DFT results

PBEsol predicts that Ag2Se in Cmcm has a lowest optical-branch frequency at the BZ center (negative for an imaginary mode) of 22.32 cm^-1.

r2SCAN predicts that As2Mg in #98 has a lowest optical-branch frequency at the BZ center (negative for an imaginary mode) of 84.63 cm^-1, an orientation-averaged phonon thermal conductivity at 300 K of 7.178 W m-1 K-1, a lattice contribution to the thermal conductivity normal to the c axis at 300 K of 6.162 W m-1 K-1, a lattice thermal conductivity in the c direction at 300 K of 9.209 W m-1 K-1 and an average κ_L at 300 K (isotopically pure) of 7.244 W m-1 K-1.

r2SCAN+D3(BJ) gives SSe3SnTa in #156 (applied [11-20]–[1-100] shear of +1.5%) a lowest optical-branch frequency at the BZ center (negative for an imaginary mode) of 22.32 cm^-1.

PET-OMat-S (machine-learned potential) gives Au2CuHf in #123 a lowest optical-branch frequency at the BZ center (negative for an imaginary mode) of 73.63 cm^-1.

rigid-ion Morse (force field) predicts that rutile tin dioxide in #136 (-3.6% (100) biaxial strain) has a lowest optical-branch frequency at the BZ center (negative for an imaginary mode) of 174.0 cm^-1.

SevenNet-l3i5+D3(BJ) (machine-learned potential) gives GaIn4P2Sb3 in #160 (-2% (0001) biaxial strain) a lowest optical-branch frequency at the BZ center (negative for an imaginary mode) of 16.89 cm^-1.

MACE-MPA-0 (machine-learned potential) gives HfPd4Au in F-43m a lowest optical-branch frequency at the BZ center (negative for an imaginary mode) of -60.19 cm^-1.

MACE-MPA-0 (machine-learned potential) gives Ga2Al2AsSb3 in R3m a lowest optical-branch frequency at the BZ center (negative for an imaginary mode) of 40.73 cm^-1.